Bi<sub>2</sub>Se<sub>2</sub>Te, isolated sheet by r2SCAN+rVV10 (remark: doubtful) -> valence band maximum below the vacuum level 5.7 eV
FeSeS in P213, (001) surface, 5.5 Å film by DFT (LDA) -> valence band maximum below the vacuum level 5.1 eV
Bi<sub>2</sub>O<sub>2</sub>ClBr in P4mm, no. 99, isolated sheet, 2-layer slab by vdW-DF-cx -> valence band maximum below the vacuum level 7.3 eV
Mg<sub>2</sub>SeTe in R3m, no. 160, (11-20) slab, 19.7 Å thick film by revTPSS -> valence band maximum below the vacuum level 5.8 eV
RbInPo in Cmcm, no. 63, (001) slab, 5.5 Å thick film by TM -> valence band maximum below the vacuum level 3.4 eV
MgZrTiO<sub>5</sub> in C2/m, no. 12, (001) slab, 10.2 Å thick film by LAK -> valence band maximum below the vacuum level 6.1 eV
InSnSe<sub>3</sub> in P-31m, no. 162, isolated sheet, 1 layer thick by PBEsol+D3(BJ) -> valence band maximum below the vacuum level 5.6 eV
TeSe<sub>2</sub>, isolated sheet by r2SCAN+D3(BJ)-ATM -> valence band maximum below the vacuum level 5.7 eV